Simulation summary

compound, symmetry, functional, cohesive energy [eV/atom]
Hg₃Se₂Br₂, C2/m, r2SCAN, 1.76